First-principles data

| Crystal | System | Theory | Remark | Result |
|---|---|---|---|---|
| Sn replacing Au at the Σ7 (321)[$\bar{1}$11] symmetrical tilt grain boundary in face-centred cubic Au | 0 K tensile test normal to the GB at fixed cross section, one Sn solute per 0.32 nm² of GB, bicrystal model with 44 sites, 5.1 Å smallest width and 12 Å GB spacing, elongation relative to the clean bicrystal, tension positive | RPBE | - | normal stress at 0% strain -1.4 GPa; normal stress at 3% strain 2.2 GPa; normal stress at 6% strain 4.2 GPa; normal stress at 9% strain 5.5 GPa; normal stress at 9.75% strain 5.0 GPa; normal stress at 10.5% strain 5.1 GPa |
| Σ3 symmetric tilt grain boundary in fcc Ag with boundary plane (111) and tilt axis [1$\bar{1}$0] | tension along z (GB normal) at 0 K, ε$_{xx}$ = ε$_{yy}$ = 0, 12-site bicrystal, min. width 2.9 Å, inter-GB distance 14 Å, ENCUT = 450 eV, ε$_{zz}$ referred to the pure bicrystal length, σ$_{zz}$ > 0 for tension | DFT-PBEsol | not fully relaxed | normal stress at 18.75% strain 10.1 GPa; normal stress at 19.5% strain 10.3 GPa; normal stress at 21% strain 9.8 GPa |